DFT results

According to SevenNet-l3i5 (machine-learned potential), InBN₂ [Pmm2] (remark: doubtful: it includes the strain energy of another functional's geometry) has an E_form of 0.0 eV/atom.
According to DFT-PBEsol, K2YTe2F [Cmmm] has an E_form of -1.7 eV/atom.
At the MS2 level, CaAgAs (calcium silver arsenide) [P6̄2m] (remark: doubtful: it includes the strain energy of another functional's geometry) shows an E_form of -0.8 eV/atom.
According to MS2, V₆PN₂ [P3̄1m] (P3̄1m site ordering, fraction of unlike pairs = 33%) (remark: doubtful: it includes the strain energy of another functional's geometry) has an E_form of -0.7 eV/atom.